Crystal, System, Method, Remark, Result
bare MgO (100) substrate, "surface Mg atom (bonded to 5 O, and to Cl of the adsorbate; 0.1 Å above the adsorbate-free surface's top heavy atom; one of 4 alike) beside intact adsorbed TiCl4, 0.71 nm⁻² coverage", r2SCAN ΔSCF on r2SCAN+rVV10 geometries, "its lab check passed, but had no case like this; a bond of the surface opens", "EB(Mg 2p3/2) − EB(substrate Mg 2p3/2) 0.89 eV; Mg 2p3/2 core-level shift excluding final-state screening, relative to the same line of the substrate 0.76 eV; final-state (screening) contribution to the Mg 2p3/2 binding energy shift from the substrate line 0.13 eV"
α-cristobalite SiO2(101) with 4.9 single silanols per nm², "Mg atom (bonded to 7 C, and to O of the surface) of intact adsorbed MgCp2, coverage 0.61 per nm²", r2SCAN ΔSCF on r2SCAN+rVV10 geometries, "not checked against measurements; partly dissociated, with a bond stretched by over 18%", core-level Mg 2p3/2 binding-energy shift (relative to Mg bonded to 10 C in gaseous MgCp2) -0.26 eV; initial-state part of the Mg 2p3/2 shift (relative to Mg bonded to 10 C in gaseous MgCp2) 0.43 eV; final-state (screening) part of the Mg 2p3/2 shift (relative to Mg bonded to 10 C in gaseous MgCp2) -0.69 eV
gaseous bis(ethylcyclopentadienyl)magnesium (Mg(EtCp)2), "Mg atom (bonded to 10 C), free molecule", PBEsol ΔSCF on r2SCAN+rVV10 geometries, "its lab check passed, but lacked some of these elements", core-level Mg 2p3/2 binding-energy shift (relative to Mg bonded to 10 C in gaseous MgCp2) -0.31 eV
clean NiSi(010) surface (indexed in Pnma with b as the shortest axis), "Mg atom (bonded to 5 C, and to 2 Ni and Si of the surface) of intact adsorbed MgCp2, 0.89 nm⁻² coverage", RPBE ΔSCF on r2SCAN+rVV10 geometries, "not checked against measurements; the thin slab distorts; the surface is metastable, as it has a lower form; partly dissociated, with a bond stretched by over 18%; at best metastable, as a reacted form is lower", "core-level Mg 2p3/2 binding-energy shift (relative to Mg bonded to 10 C in gaseous MgCp2, after adding the adsorbate-free surface's work function) -1.55 eV"
adsorbate-free Cu (111) facet, "Mg atom (in C5H5Mg; bonded to 5 C, and to 3 Cu of the surface) of reacted MgCp2 (split into C5H5Mg (on Cu) and C5H5 (on Cu)), 1.14 nm⁻² coverage", r2SCAN ΔSCF on r2SCAN+rVV10 geometries, not checked against measurements; other products may be lower, "core-level Mg 2p3/2 binding-energy shift (relative to Mg bonded to 10 C in gaseous MgCp2, after adding the adsorbate-free surface's work function) -1.88 eV; initial-state part of the Mg 2p3/2 shift (relative to Mg bonded to 10 C in gaseous MgCp2, after adding the adsorbate-free surface's work function) 0.70 eV; final-state (screening) part of the Mg 2p3/2 shift (relative to Mg bonded to 10 C in gaseous MgCp2, after adding the adsorbate-free surface's work function) -2.58 eV"
"hydroxylated α-Al2O3(0001), with 15.3 bridging OH per nm²", "Mg atom (bonded to 5 C, and to 2 O of the surface) of intact adsorbed MgCp2, coverage 0.73 per nm²", r2SCAN ΔSCF on r2SCAN+rVV10 geometries, "not checked against measurements; partly dissociated, with a bond stretched by over 18%", core-level Mg 2p3/2 binding-energy shift (relative to Mg bonded to 10 C in gaseous MgCp2) -1.45 eV; initial-state part of the Mg 2p3/2 shift (relative to Mg bonded to 10 C in gaseous MgCp2) -0.62 eV; final-state (screening) part of the Mg 2p3/2 shift (relative to Mg bonded to 10 C in gaseous MgCp2) -0.83 eV
β-Si3N4(0001) with 6.0 NH2 and 6.0 NH per nm², "Mg atom (bonded to 7 C, and to N of the surface) of intact adsorbed MgCp2, coverage 0.67 per nm²", HSE06 ΔSCF on r2SCAN+rVV10 geometries, "not checked against measurements; partly dissociated, with a bond stretched by over 18%", core-level Mg 2p3/2 binding-energy shift (relative to Mg bonded to 10 C in gaseous MgCp2) -1.91 eV
adsorbate-free Rh (111) facet, "Mg atom (bonded to 6 C, and to 3 Rh of the surface) of intact adsorbed MgCp2, 1.01 nm⁻² coverage", RPBE ΔSCF on r2SCAN+rVV10 geometries, "not checked against measurements; partly dissociated, with a bond stretched by over 18%; at best metastable, as a reacted form is lower", "core-level Mg 2p3/2 binding-energy shift (relative to Mg bonded to 10 C in gaseous MgCp2, after adding the adsorbate-free surface's work function) -1.64 eV"
amorphous InGaZnO4 bearing 6.9 OH groups per square nanometer, "Mg atom (in HMgO; bonded to O, and to 3 O of the surface) of the adsorbed product of the step O-Mg(C5H5)* + H2O → O-Mg(OH)* + CpH (earlier: MgCp2 binds at O-H and loses Cp as CpH), 0.86 nm⁻² coverage", PBEsol ΔSCF on r2SCAN+rVV10 geometries, "not checked against measurements; one small patch, and a learned potential made the glass; the surface is metastable, as it has a lower form; the product may have lower forms", core-level Mg 2p3/2 binding-energy shift (relative to Mg bonded to 10 C in gaseous MgCp2) -1.05 eV